1. gas-phase reaction Nb((CH3)3CN)(N(CH3)2)3 + SiH2Cl2 ⟶ Nb(SiH2ClNC(CH3)3)(N(CH3)2)3Cl, an addition: ωB97X-D3(BJ) Hirshfeld charge on the Nb in the product 0.83 e, Hirshfeld charge on the Si in the product 0.32 e